| formula | case | method | remark | result |
|---|---|---|---|---|
| amorphous SiO2 with 4.1 OH per nm² | B atom (bonded to 3 O of the surface) of the adsorbed product of the step O-H* + (O)2BCl* → (O)3B* + HCl (earlier: BCl3 binds at O-H and loses Cl as HCl, then the grafted group loses Cl as HCl to another O-H), coverage 0.69 per nm² | HSE06 ΔSCF on r2SCAN+rVV10 geometries | not checked against measurements; one small patch, and a learned potential made the glass; the surface is metastable, as it has a lower form; the product may have lower forms | B 1s binding energy shift relative to B bonded to 3 Cl in gas-phase BCl3 -0.99 eV |
| am-InGaZnO4 | O atom (bonded to 1 In, 1 Ga and 1 Zn; 2.88 Å from the defect) at interstitial H (charge +1; as a hydroxyl; nearest metals In at 2.5 Å, In at 2.7 Å, In at 2.7 Å, Ga at 2.7 Å and Ga at 2.8 Å) | DFT (r2SCAN) | such values missed their lab check; a learned potential made the glass | electric quadrupole coupling constant C_Q of the O-17 nucleus 5.42 MHz; quadrupole asymmetry parameter η 0.40 |
| (11-24)/(11-24) symmetric tilt interface with common [1-100] axis between two grains of hcp Ru | - | DFT-PBEsol | the same calculation in r2SCAN missed its lab check | grain boundary energy 2.144 J m⁻² |
| hydroxylated (-111) surface of monoclinic HfO2 with 2.3 terminal and 2.3 bridging OH groups per nm² | P atom (bonded to 3 O and C) of intact adsorbed BuPO3H2, at a coverage of 0.76/nm² | r2SCAN ΔSCF on r2SCAN+rVV10 geometries | its lab check passed, but had no case like this; at best metastable, as a reacted form is lower | BE(P 2p3/2) relative to E_vac of the surface prior to adsorption (single-line experimental calibration) 138.53 eV |